DFT results

Q: What does HSE06+SOC give for electrons in MoSb2O6 [P-1, #2]?
A: The S (300 K, doping 1e+18 cm⁻³) is -570 μV K⁻¹, the S (300 K, doping 1e+19 cm⁻³) is -372 μV K⁻¹, the S (300 K, doping 1e+20 cm⁻³) is -175 μV K⁻¹ and the S (300 K, doping 1e+21 cm⁻³) is -26 μV K⁻¹.